formula; symmetry; method; remark; result
Rh₂As₂SeS; P2₁, no. 4; r2SCAN; -; "highest Gamma-point phonon wavenumber of the calculated cell 361.3 cm⁻¹; mixing energy relative to RhAsS and RhAsSe in the P213 structure 12.08 meV/atom"
B₂AsP; P4̄m2, no. 115; PBEsol; -; calculated bandgap energy 0.91 eV
CaLa2TiO6; C2/m; HSE06+BSE; doubtful; "EB of the lowest-lying direct exciton 0.689 eV; energy of the first bright exciton 4.491 eV; n_BSE(589 nm) 2.248"
ZrLiSi; P6̄m2, no. 187; PBEsol; -; "directionally averaged resistivity–mean free path product 16.61 10⁻¹⁶ Ω m²; basal-plane ρλ 26.08 10⁻¹⁶ Ω m²; ρλ along the c-axis 9.624 10⁻¹⁶ Ω m²; VRH Poisson's ratio 0.209; polycrystalline longitudinal elastic wave velocity vl 6.813 km s⁻¹; transverse wave speed cT in a polycrystalline solid 4.132 km s⁻¹"